DFT results

r²SCAN gives CaTe2O5 in Pbcn an upper limit of the phonon spectrum of 814 cm-1, a phonon band center of 322 cm-1, a Debye temperature Θ_D based on the mean phonon frequency ⟨ω⟩ of 617 K, a largest gap in the vibrational density of states (VDOS) of 73 cm-1, a zero-point vibrational energy of 59.9 meV atom⁻¹ and a gravimetric heat capacity at constant volume (298 K) of 0.421 J g⁻¹ K⁻¹.